DFT results

Formula, System, Functional, Remark, "Binding energy of the Co 2p3/2 photoemission line (zero at the Fermi level, calibrated using one measured line) [eV]"
pristine Co(0001), "surface Co atom (bonded to 9 Co, and to F of the adsorbate; 0.1 Å above the adsorbate-free surface's top heavy atom; one of 3 alike) beside reacted CF2 (split into CF (on Co) and F (on Co)), coverage 1.19 per nm²", PBEsol ΔSCF on r2SCAN+rVV10 geometries, "its lab check passed, but had no case like this; its calibration, in a metal, may not carry over; other products may be lower; about the mean of a spin-split line", 778.17